Simulation summary

compound & space group & case & method & remark & result \\
\hline
an interstitial O2 molecule in amorphous Ga-Zn oxide (Ga:Zn = 2:1) & - & Fermi level at the conduction band minimum, against O2 gas & r²SCAN & a learned potential made the glass; not checked against measurements, and a related check on crystals missed; without dispersion & σ(E_f) across void-adjacent sites for q = 0 0.27 eV; σ(E_f) across void-adjacent sites for q = -1 0.31 eV; σ(E_f) across void-adjacent sites for q = -2 0.48 eV \\
CHOH* on CO-precovered Rh(211), 9.4 CO nm⁻² & - & slab area 1.07 × 10⁻¹⁴ cm² per cell & optB88-vdW//rev-vdW-DF2 & the same calculation in rev-vdW-DF2 missed its lab check on clean surfaces; an adsorbed state may be short-lived & adsorption energy difference from the bare surface (positive if weaker) 0.53 eV \\
HF2⁻-induced cleavage of the Si-C bond of SiF3-CH2OH in water (cluster model of an as-deposited or plasma-treated low-k film) & - & microsolvated by 3 extra waters, 1 mol/L etchant, associative route & PBE0-D3(BJ)/SMD//B3LYP-D4 & this method missed its lab check; no saddle was found, so a constrained structure stands in for it; in ωB97M-V/SMD it lies below a neighboring minimum, so is no barrier from that side & free energy of the Si–F bond-forming transition state TS1 relative to the isolated reactants at 25 °C 23.7 kJ/mol \\
aqueous cleavage of the Si-O bond of Si(OH)3-OAl(OH)3⁻ (a cluster model of a silicate of Al) by water (helped by H3PO4) & - & microsolvated by 3 extra waters, 1 mol/L etchant, associative route & PBE0-D3(BJ)/SMD//B3LYP-D4 & this method missed its lab check; in ωB97M-V/SMD it lies below a neighboring minimum, so is no barrier from that side; includes the metal's uptake of water; the metal may hold too few waters; forms with a further bridge, which can be much lower, were left out & Gibbs energy of activation for TS1 measured from the separated reactants (Si-O formation and H transfer, 25 °C) 47.6 kJ/mol; Gibbs energy ΔG of transition state 2 (transfer of hydrogen) relative to the infinitely separated reactants at 25 °C 41.0 kJ/mol \\
aqueous cleavage of the Si-C bond of Si(OH)3-CH2F (a cluster model of a low-k film, as made or after a plasma) by F⁻ & - & microsolvated by 3 extra waters, 1 mol/L etchant, associative route & ωB97M-V/C-PCM//B3LYP-D4 & this method missed its lab check & complexation free energy at 25 °C (reactant complex minus separated reactants) 1.0 kJ/mol; free energy of the Si–F bond-forming transition state TS1 relative to the isolated reactants at 25 °C 31.0 kJ/mol; G(adduct intermediate) − G(separated reactants) at 25 °C 13.7 kJ/mol; G_rel(TS2) at 25 °C (Si–C bond rupture and H transfer, separated reactants = 0) 118.9 kJ/mol; relative free energy of the product complex (PC) at 25 °C, with the sum of the isolated reactants set to zero -80.2 kJ/mol \\
the reaction SiH4* → SiH3* + H* on Si-terminated NiSi2(111) precovered with 5.2 CH2CHCH2 per nm² & - & 1.15 nm² cell & harmonic transition-state theory on RPBE//rev-vdW-DF2 & the surface itself rearranges; the layer has a lower arrangement that the search missed; the search may have missed a lower arrangement of the layer & log10(k_rev/s⁻¹) at 300 °C, per site at unit coverages -2.7 \\
germanium dangling bond with three germanium neighbors after chlorine addition, close to the interface of HfO2 with Ge(001) & - & 0.4 Å below the upper HfO2/Ge(001) interface (interface 1), in the Ge & HISS & one site in one model; the site was built around H, so may be tight; a lower structure may be missing; not checked against measurements & E_bind of Cl (isolated-atom reference, positive = stable against loss of the atom), same charge 0 with and without the atom 1.95 eV; binding energy Eb with respect to a free Cl atom (EF at the Ge VBM, Eb > 0 if bound) 1.95 eV; Eb vs. free Cl atom (EF at Ge midgap, positive if bound) 1.84 eV; binding energy relative to an isolated Cl atom with the Fermi level at the Ge conduction band minimum (positive = bound) 1.37 eV \\
vanadium-doped P6₃mc ZnO with 1.39% substitution on the zinc sublattice (5.9×10²⁰ dopant atoms/cm³) & - & periodic dopants in the neutral charge state, lattice vectors of the r2SCAN-relaxed undoped host, spin-orbit effects omitted & r²SCAN & the same calculation in HSE06 missed its lab check & m_opt,∥c (undoped host, RBA, matched electron concentration) 0.385 m₀; optical mass tensor component normal to c for undoped host bands rigidly filled to the same electron density 0.401 m₀ \\
a-In-Mg-O (In:Mg = 5:1) containing an H_i defect & - & EF at the CBM, referenced to ½H2 & HSE06 & a learned potential made the glass; not checked against measurements; some of its traps are shallow in r2SCAN, and may ionise in a larger cell & standard deviation of the formation energy over sites, charge state -1 0.37 eV \\
aqueous acid hydrolysis of the Si-H bond of Si(SiH3)F2-H, a cluster model of silicon, with H3O⁺ & - & microsolvated by 3 extra waters, 1 mol/L etchant, associative route & ωB97M-V/C-PCM//B3LYP-D4 & this method missed its lab check; in ωB97M-V/SMD it lies below a neighboring minimum, so is no barrier from that side; probably too high, as the hydronium must stay beside the bond & Gibbs energy ΔG of transition state 2 (transfer of hydrogen) relative to the infinitely separated reactants at 25 °C 81.7 kJ/mol \\
CH2CCHC(CH2)O adsorbed on the Al/Cu-terminated (001) surface of η2-CuAl, indexed with b < c < a & - & - & r2SCAN+rVV10//rev-vdW-DF2 & the same calculation in rev-vdW-DF2 missed its lab check & ΔE_form with CH4, H2O and H2 gases as the energy reference 5.12 eV \\
rearranged form of bare C54-TiSi2(001), after adsorbing 30.6 F per nm² & - & periodic surface cell, 1.57 nm² in area & r2SCAN+rVV10 & a rebuilt layer, which a real surface needn't reach; from a provisional projection & ICOHP_avg of unbroken back bonds to Si and Ti (pre-modification, surface Ti that bonds to 1 added F) -1.55 eV; post-modification mean ICOHP of intact back-bonds to Si and Ti at surface Ti sites with 1 added F -1.49 eV \\
w-aluminum nitride & - & hafnium replacing aluminum adjacent to zirconium replacing aluminum, charge 0, spin 1, about Cs symmetry, nucleus: Al with 4 N at 1.82 to 1.90 Å, 3.22 Å from the atom with the most spin, mean of 2 alike & HSE06 & the ground state is unsure; the isotropic part lacks core polarization & a_iso(²⁷Al) 14.9 MHz; ²⁷Al anisotropic hyperfine constant b (A∥ = a + 2b) 0.99 MHz \\
cassiterite (tin dioxide) & - & nitrogen replacing oxygen adjacent to zinc replacing tin, charge -2, spin 1/2, about C2v symmetry, nucleus: Sn with 6 O at 2.02 to 2.07 Å, 4.72 Å from the atom with the most spin & PBEsol on HSE06 geometries & - & local spin population from Voronoi analysis -0.001 electrons \\
hafnium oxide & Pca21, no. 29 & tantalum replacing hafnium adjacent to yttrium replacing hafnium, charge +1, spin 1/2, about C1 symmetry, nucleus: Hf with 7 O at 2.03 to 2.28 Å, 4.53 Å from the atom with the most spin & HSE06 & the electron may be partly the host's own; the isotropic part lacks core polarization & ¹⁷⁷Hf isotropic hyperfine parameter a_iso 2.40 MHz; ¹⁷⁷Hf anisotropic hyperfine parameter b (A∥ = a + 2b) 2.04 MHz \\
monoclinic zirconia & P21/c, no. 14 & niobium replacing zirconium adjacent to the hydrogen interstitial, charge -1, spin 1/2, about C1 symmetry, nucleus: Zr with 7 O at 2.07 to 2.27 Å, 3.53 Å from the atom with the most spin & DD-PBE0 on HSE06 geometries & - & local spin population from Voronoi analysis 0.004 electrons \\
reaction in which water breaks the Si-F bond of aqueous Si(OH)3-F & - & associative route in pure H₂O, 2 explicit waters in addition to the reactants & DLPNO-CCSD(T)/CBS//B3LYP-D4 plus ωB97M-V/SMD solvation & this method missed its lab check; the change with temperature is unreliable & log10 k (Eyring, per bond, k in s⁻¹, 80 °C, pure water) -2.2; log10 k (Eyring, per bond, k in s⁻¹, 160 °C, pure water) -1.2 \\
gaseous PtO & - & name: platinum monoxide & binary-encounter-Bethe (BEB) theory on G0W0 levels//ωB97X-D3(BJ) & not checked against measurements & electron-impact ionization rate constant (Maxwellian EEDF, Te = 2 eV) 3e-16 m³/s; electron-impact ionization rate constant (Maxwellian EEDF, Te = 3 eV) 2.3e-15 m³/s; electron-impact ionization rate constant (Maxwellian EEDF, Te = 5 eV) 1.3e-14 m³/s; electron-impact ionization rate constant (Maxwellian EEDF, Te = 10 eV) 6.3e-14 m³/s \\
perovskite CaTiO3 with 1 In for Ti and 1 interstitial H in 8 formula units & - & lowest arrangement found, stress-free, space group P1, pseudocubic axes a ≤ b ≤ c, single domain at 0 K and fixed strain & LDA & the same calculation in r2SCAN+rVV10 missed its lab check; the cell is polar, so this may be a frozen ferroelectric's response; r2SCAN+rVV10 overestimates undoped CaTiO3's permittivity & directionally averaged static relative permittivity εr 103; total (electronic + ionic) dielectric constant along a 68.8; static dielectric constant along b 146; static dielectric tensor component εcc 93.1 \\
the aqueous cleavage of the Hf-O bond of Hf(OH)3-OAl(OH)2(H2O) (a cluster model of doped or mixed HfO2) by HCl & - & 3 further explicit waters, etchant at 1 mol/L, its parts already together, direct path with no adduct & r2SCAN-D4/SMD//B3LYP-D4 & this method missed its lab check; the change with temperature is unreliable; the metal has fewer neighbors than in many solids, so may react far more easily than its film; the metal may hold too few waters; ωB97M-V's barriers on metals are below measured ones; forms with a further bridge, which can be much lower, were left out & per-bond log10 TST rate (rate in s⁻¹) for 1 M preassociated etchant at T = 80 °C 4.7 \\
a-GaZnO (Ga:Zn = 1:5) & - & O atom (bonded to 1 Ga and 3 Zn; 3.36 Å from the defect) at interstitial H (charge +1; as a hydroxyl; nearest metals Zn at 2.5 Å, Ga at 2.5 Å, Zn at 2.5 Å, Zn at 2.6 Å and Zn at 2.7 Å) & r²SCAN & such values missed their lab check; a learned potential made the glass & C_Q(¹⁷O) 1.42 MHz; asymmetry parameter η of the electric field gradient tensor 0.09 \\
a-In–Ga–Zn–O with cation ratio In:Ga:Zn = 1:4:1 & - & O atom (bonded to 3 Ga at 1.84 to 1.87 Å), quenched, defect-free, sample ID 3 & LAK on r2SCAN geometries & such values missed their lab check; a learned potential made the glass & C_Q(¹⁷O) 5.74 MHz \\
gas-phase dissociative ionization e⁻ + TeCl(NHtBu) → Te(NHtBu)⁺ + Cl + 2 e⁻ & - & - & PBE0-D3(BJ)//ωB97X-D3(BJ) & not checked against measurements; a ground state's spin is unsure & thermodynamic energy threshold E_thr at 0 K 10.24 eV \\
N vacancy near the interface of Si3N4 on polar Al0.25Ga0.75N surfaces & - & 5.0 Å on the a-Si3N4 side of interface 1, Al0.25Ga0.75N(0001) metal face, site bonded to 3 Si atoms & HSE06 & one site in one model; the carrier is trapped on other atoms nearby; this method missed its lab check & isotropic N-14 hyperfine coupling constant of the atom with the largest spin density, charge state +2 24.8 MHz \\